Crystal  Case  Method  Remark  Result
near-interface V_O at Si(001)/SiO₂, interface model 2  1.4 Å into the Si from interface 1, total charge 0, reaction: Si-Si + H2 → Si-H + H-Si  HISS  one path at one site in one model; may include a change elsewhere in the stack; the reactants have a lower arrangement; not checked against measurements  activation barrier in the forward direction 2.35 eV; reaction energy ΔE_r (E_FS − E_IS) 0.19 eV
amorphous multicomponent oxide with In, Ga and Zn cations in a mole ratio of 2:1:2  O atom (bonded to 3 In; 2.91 Å from the defect) at an O vacancy holding two H (charge +2; as one H on metal and a hydroxyl; the missing O was bonded to 3 In and 1 Ga; nearest metals Ga at 1.8 Å, In at 2.3 Å, In at 2.5 Å, In at 2.5 Å and Ga at 3.6 Å)  HSE06 on r2SCAN geometries  such values missed their lab check; a learned potential made the glass  C_Q (e²qQ/h) of ¹⁷O 5.28 MHz
reaction AlH(CH3)2* → Al(CH3)2* + H* on Al-terminated θ-CuAl2(001) precovered with 2.2 acac per nm²  1.83 nm² cell, acac: acetylacetonate  harmonic transition-state theory on optB88-vdW//rev-vdW-DF2  the same calculation in rev-vdW-DF2 missed its lab check on clean surfaces' barriers; the layer has a lower arrangement that the search missed; the surface itself rearranges; counts from the reactant's rearranged layer  log10 of the reactive sticking probability at 300 °C, assuming no blocking by the layer 0.0
amorphous SiO2 with 4.1 OH per nm²  reaction [C2F3O2]* + Ru(EtCp)2 → EtCp* + [C2F3O2]Ru(EtCp) (Ru(EtCp)2 = bis(ethylcyclopentadienyl)ruthenium) at a full inhibitor layer of CF3COOH (bound by CF3COOH + OH* → C2O2F3* + H2O; 3.4 per nm²), 1.45 nm² cell  optB88-vdW//r2SCAN+rVV10  not checked against measurements; from a constrained structure, not a true saddle; one patch of a glass that a learned potential made; the slab has a lower form  TS energy relative to separated reactants 2.17 eV
Si₃₆N₂₂C₂₈H₅₄ model of a-SiCN:H at 39 at% H  reaction Si-CH3 + H2 → Si-H + CH4 of one molecule with one Si-CH3 bond, attack at Si in 4-fold C coordination, breaking a typical 1.88 Å bond to C, which has 3 H and 1 Si nearest neighbors and bond angles of 107°, 113° and 115° with that bond  PBE0-D3(BJ) on r2SCAN+rVV10 geometries  the same calculation in r2SCAN+rVV10 missed its lab check on reaction energies; the glass is a bond-switching model  reaction energy ΔE (from the isolated molecule and bare glass, byproduct released as gas, negative if favorable) -0.19 eV
(110)-oriented TiO₂/HfO₂ superlattice in the rutile structure  1 and 3 cation planes in turn, stress-free, space group Pm, the ideal rutile cell's axes a ≤ b, single domain at 0 K and fixed strain  r2SCAN+rVV10 with PBEsol's Born charges and ε∞  this method missed its lab check; the cell is polar, so this may be a frozen ferroelectric's response; undoped rutile TiO2 comes out much too soft  smallest principal static dielectric constant ε_s,min 28.2; intermediate principal static relative permittivity 29.5; static dielectric constant κ along the highest-permittivity principal axis 32.6
gas-phase reaction Si(NH2)2(NMe2)2 → Si(NH2)(NMe2)2 + NH2  -  a collision-limit estimate on ωB97M(2)//PBE0-D3(BJ)  not checked against measurements  upper limit of log10 k∞ (k∞ in s⁻¹) at 200 °C -32.1; upper limit of log10 k∞ (k∞ in s⁻¹) at 300 °C -23.0; upper limit of log10 k∞ (k∞ in s⁻¹) at 400 °C -16.7
(2×1) reconstruction of clean Si(001)  band of the Ge-H stretch of GeH bonded to three Si (one mode per cell) at the reacting site after the step GeH4(g) → GeH3* + H* (at neighbouring atoms of two dimers in one row (bare Ge and bare Ge)), slab model with a cell area of 2.4 nm²  rev-vdW-DF2  the product may have lower forms  average length of the stretching bonds 1.558 Å
magnesium-doped zinc blende ZnO, 25 at.% on the cation sublattice  zero stress, one Zn₃₆Mg₁₂O₄₈ special quasirandom structure (SQS)  r2SCAN+rVV10  not checked against measurements  lattice parameter a 4.541 Å
clean W(110) single-crystal surface  ordered monolayer of the phosphonic acid C6H7O3P (R-PO(OH)2 → RPO3H* + ½ H2, R = phenyl), coverage 4.04 molecules nm⁻², 2 per surface cell  r2SCAN+rVV10 on rev-vdW-DF2 geometries  not checked against measurements  energy change per molecule on reaction of the gas with the uncoated surface (negative if energy is released) -3.27 eV; φ (uncoated substrate) 5.02 eV
F_Ni substitutional defect 3.8 Å beneath the Ni-terminated (100) surface of δ-Ni₂Si  F relaxes to an off-site position, axes chosen so that b < a < c  BEEF-vdW on rescaled rev-vdW-DF2 geometries  the same calculation in rev-vdW-DF2 missed its lab check on pure metals; the clean slab may be magnetic  substitution energy with F referenced to HF(g) − ½ H₂(g) and Ni to ferromagnetic bulk Ni 2.81 eV
an adlayer of atomic Br on Mo/N-terminated β-Mo2N(001)  1.08 nm² cell  optB88-vdW//rev-vdW-DF2  not checked against measurements  average formation energy per adsorbate at a coverage of 8.3 nm⁻², relative to gas-phase Br₂ -2.13 eV; average formation energy per adsorbate at a coverage of 9.3 nm⁻², relative to gas-phase Br₂ -2.02 eV; average formation energy per adsorbate at a coverage of 11.1 nm⁻², relative to gas-phase Br₂ -1.58 eV
InGaZnO₄ (amorphous)  Ga atom (neighbours O at 1.82, 1.83, 1.85 and 1.91 Å; nearest metal In at 2.92 Å; 2.92 Å from the defect) at interstitial H (charge 0; as H on metal; nearest metals Zn at 1.7 Å, Zn at 2.7 Å, Zn at 2.8 Å, Ga at 2.9 Å and Zn at 3.0 Å)  DFT-r2SCAN  a learned potential made the glass; this form is never the stable one in HSE06  site-projected s spin magnetisation (PAW sphere) -0.001 electrons; p-electron spin moment of the atom within its PAW sphere -0.001 electrons; local d spin magnetization in the PAW sphere 0.000 electrons
SiO₂/Si₀.₇₅Ge₀.₂₅(001) interface with the Si₀.₇₅Ge₀.₂₅ strained to Si  Si dangling bond (backed by two Si and one Ge, a centre of the Pb family) near the interface, 0.9 Å into the Si0.75Ge0.25 from interface 1, total charge 0, reaction: Si• + H2O → Si-OH + H  DFT-HSE06  one path at one site in one model; the released atom ends up bonded, not free; not checked against measurements  energy change from the isolated neutral dangling bond and gaseous H₂O to the initial state -0.10 eV; E_TS relative to neutral DB + H₂O(g) 0.89 eV
surface dissociation step AlH₃F* + * → AlH₂F* + H* on Al/Ir-terminated IrAl(110)  -  harmonic transition-state theory on r2SCAN+rVV10//rev-vdW-DF2  the same calculation in rev-vdW-DF2 missed its lab check on barriers; a bond is so stretched that an adsorbate may be little more than its pieces; the barrier may be too low, as DFT didn't follow the whole path  log10 of the backward rate constant in site⁻¹ s⁻¹ at 300 °C and unit coverages 5.6
wurtzite AlN  vanadium replacing Al, defect charge of +2  DFT-r2SCAN  -  q_Bader(N) averaged over 4 atoms 1.8 Å from the defect center -1.95 e; Bader atomic charge at a single N site (distance to defect centre: 3.1 Å) -2.39 e; q_Bader(Al) averaged over 6 atoms 3.1 Å from the defect center 2.40 e; q_Bader(Al) averaged over 4 atoms 3.2 Å from the defect center 2.40 e